DFT results

r²SCAN+U predicts that sarcopside-type trinickel bis(orthophosphate) has a percent change in lattice parameter a per 1% change in volume of 0.41, a relative change in lattice constant b (%) for a volume expansion of 1% of 0.25 and a per cent change in c-axis length for a unit-cell volume change of 1 per cent of 0.34.
r2SCAN gives SrIr2B2 (space group Fddd) a percent change in lattice parameter a per 1% change in volume of 0.38, a relative change in lattice constant b (%) for a volume expansion of 1% of 0.29 and a per cent change in c-axis length for a unit-cell volume change of 1 per cent of 0.33.
r2SCAN gives Ti5Se4 (space group I4/m) a percent change in lattice parameter a per 1% change in volume of 0.32 and a per cent change in c-axis length for a unit-cell volume change of 1 per cent of 0.37.
r2SCAN gives YZn12 (space group I4/mmm) a percent change in lattice parameter a per 1% change in volume of 0.30 and a per cent change in c-axis length for a unit-cell volume change of 1 per cent of 0.40.
r2SCAN predicts that shandite Ni3Sn2S2 has a percent change in lattice parameter a per 1% change in volume of 0.41 and a per cent change in c-axis length for a unit-cell volume change of 1 per cent of 0.18.
r2SCAN predicts that tetragonal perovskite strontium tin oxide has a percent change in lattice parameter a per 1% change in volume of 0.36 and a per cent change in c-axis length for a unit-cell volume change of 1 per cent of 0.27.
r2SCAN gives Hf5Al2C3 (space group R-3m) a percent change in lattice parameter a per 1% change in volume of 0.31 and a per cent change in c-axis length for a unit-cell volume change of 1 per cent of 0.38.
r2SCAN gives LuCoGa5 (space group P4/mmm) a percent change in lattice parameter a per 1% change in volume of 0.35 and a per cent change in c-axis length for a unit-cell volume change of 1 per cent of 0.30.
r2SCAN predicts that ScFe4P2 (space group P4_2/mnm) has a percent change in lattice parameter a per 1% change in volume of 0.43 and a per cent change in c-axis length for a unit-cell volume change of 1 per cent of 0.15.
r2SCAN gives Pb2ZrTiO6 (lead zirconate titanate 50/50) (space group I4mm) a percent change in lattice parameter a per 1% change in volume of 0.08 and a per cent change in c-axis length for a unit-cell volume change of 1 per cent of 0.85.
r²SCAN+rVV10 predicts that Se2S (space group P2_1) has a percent change in lattice parameter a per 1% change in volume of 0.52, a relative change in lattice constant b (%) for a volume expansion of 1% of 0.46 and a per cent change in c-axis length for a unit-cell volume change of 1 per cent of 0.02.
r2SCAN predicts that Ba3Mo2O9 (space group R-3c) has a percent change in lattice parameter a per 1% change in volume of 0.27 and a per cent change in c-axis length for a unit-cell volume change of 1 per cent of 0.46.